Computed values

We ran HSE06-D3(BJ)//r2SCAN+rVV10 on the reaction Al* + 3 F* + Hhfac(g) → Al vacancy + AlF2(hfac)(g) + HF(g) at a top Al atom (originally bonded to 3 O and 3 F) on fluorinated α-Al2O3(0001), with 15.3 F per nm² (1.37 nm² cell) (remark: r2SCAN+rVV10 missed its lab check on which materials etch) and found that its ΔE$_{rxn}$ per atom removed (overall reaction) is 3.67 eV.